Simulation summary

DD-r²SCAN gives the (V<sub>O</sub>–Ca<sub>Hf</sub>) defect complex in monoclinic HfO<sub>2</sub> (P2<sub>1</sub>/c) (O site with 3 Hf ligands, mean bond length 2.08 Å, net spin moment 0 μB when the charge is 0 and 1 μB when it is -1, metastable geometry at charge -1) (remark: such barriers missed their lab check, and real ones can be far lower) a non-radiative electron-capture barrier by Marcus theory, starting from charge state 0 of 0.03 eV.
DD-r²SCAN gives the point defect V<sub>Ga</sub> in cubic GaP (net spin moment: 2 μB for charge -1, 1 μB for charge -2) (remark: the carrier changes its orbital on the way; such barriers missed their lab check, and real ones can be far lower) a non-radiative electron-capture barrier by Marcus theory, starting from charge state -1 of 1.88 eV and a Marcus activation energy for hole capture by the defect in charge state -2 of 0.54 eV.
DD-r²SCAN gives the (V<sub>Ga</sub>–Mg<sub>Ga</sub>) defect complex in monoclinic Ga<sub>2</sub>O<sub>3</sub> (occupying the Ga(4 O, mean 1.84 Å) and Ga(6 O, mean 2.00 Å) sites, net magnetization 1 μB in charge state +1 and 2 μB in charge state 0, metastable configuration in charge states +1 and 0) (remark: the same atoms are lower as another defect; may be a broken-symmetry spin state; one charge is never the lowest (negative U); the pair isn't bound at some charges; the host also self-traps holes; such barriers missed their lab check, and real ones can be far lower) a Marcus activation energy for hole capture by the defect in charge state 0 of 0.07 eV.
DD-r²SCAN predicts that the point defect C<sub>i</sub> in zinc-blende GaAs (F-43m) (net spin moment: 2 μB for charge 0, 1 μB for charge -1) (remark: the spin is unsure; other motions may carry the capture; one vibration describes it poorly; such barriers missed their lab check, and real ones can be far lower) has a Marcus activation energy for hole capture by the defect in charge state -1 of 0.24 eV.